{"formula": "Ru (0001), bare", "case": "reaction Ru(C6H6)(chd) → Ru(chd)* + C6H6* (Ru(C6H6)(chd) = (benzene)(1,3-cyclohexadiene)ruthenium) at a full inhibitor layer of butanethiol (bound by BuSH → C4H9S* + ½ H2; 5.7 per nm²), 1.57 nm² cell", "xc": "rev-vdW-DF2//r²SCAN+rVV10", "remark": "not checked against measurements; a surface atom is drawn up, over an unknown barrier; the top may be a constrained point on the way into the layer", "transition-state energy (relative to the separated reactants) [eV]": 7.02, "shift of the transition-state energy by the inhibitor (inhibited less uninhibited surface, each at its best site) [eV]": 9.58}
{"formula": "bare amorphous Al2O3", "case": "ligand transfer O* + NbF5 → O-NbF4* + F*, which hands F to a top Al atom (originally bonded to 3 O), 1.11 nm² cell", "xc": "r²SCAN+rVV10", "remark": "not checked against measurements; a higher saddle may lie on the way; one patch of a glass that a learned potential made", "transition-state energy (relative to the separated reactants) [eV]": -2.64, "reverse barrier [eV]": 0.04}
{"formula": "amorphous Si₃N₄ surface with 4.3 NH₂ nm⁻² and 4.3 NH nm⁻²", "case": "reaction [CH3O3S]* + HfCl4 → Cl* + [CH3O3S]HfCl3 at a full inhibitor layer of methanesulfonic acid (bound by MeSO3H + NH2* → CH3SO3* + NH3; 3.4 per nm²), less one molecule per cell,, 1.16 nm² cell", "xc": "optB88-vdW//r²SCAN+rVV10", "remark": "not checked against measurements; its edge-sharing tetrahedra may be unusually reactive; one patch of a glass that a learned potential made; the slab has a lower form", "transition-state energy (relative to the separated reactants) [eV]": 0.84, "activation barrier (from the adsorbed state) [eV]": 2.08, "reaction energy (from the separated reactants to the adsorbed products) [eV]": 0.48, "reaction energy (from the separated reactants to the separated products) [eV]": 0.56}
{"formula": "OH-terminated amorphous SiO₂ (4.1 OH nm⁻²)", "case": "reaction [C2H3O2]* + Ru(EtCp)2 → EtCp* + [C2H3O2]Ru(EtCp) (Ru(EtCp)2 = bis(ethylcyclopentadienyl)ruthenium) at a full inhibitor layer of acetic acid (bound by AcOH + OH* → C2H3O2* + H2O; 3.4 per nm²), less one molecule per cell,, 1.45 nm² cell", "xc": "r²SCAN+rVV10", "remark": "not checked against measurements; from a constrained structure, not a true saddle; one patch of a glass that a learned potential made; the slab has a lower form", "transition-state energy (relative to the separated reactants) [eV]": 2.18, "activation barrier (from the adsorbed state) [eV]": 2.93}